Simulation summary

We ran PBE+D3(BJ) on Cd4MgSSe4 [Imm2] (remark: doubtful: the cell isn't fully relaxed) and found that its formation enthalpy is -0.7 eV atom⁻¹. When HfKPBr2 [P-6m2] is calculated with DFT (PBEsol), the formation enthalpy is -1.2 eV atom⁻¹.